With r²SCAN, we obtain for NiPd3Au3In2 (Cm) a K0 of 153 GPa.
With r²SCAN, we obtain for In2BiSe (C2/m) a K0 of 52 GPa.
Calculations on SnPtO4 (Cmmm) with MACE-MPA-0 (machine-learned potential) yield a K0 of 174 GPa.
Calculations on lanthanum yttriate (C2/m) with HISS yield a K0 of 138 GPa.
With PET-OMat-S (machine-learned potential), we obtain for TaCo4Ga3 (I4/mmm) a K0 of 169 GPa.
Calculations on Ba2SrSTeSe (Pm) with r²SCAN yield a K0 of 39 GPa.
With EAM (force field), we obtain for Ag4Au2Cu (Immm) a K0 of 130 GPa.
Calculations on BaY2O2 (I4/mmm) with PBEsol yield a K0 of 35 GPa.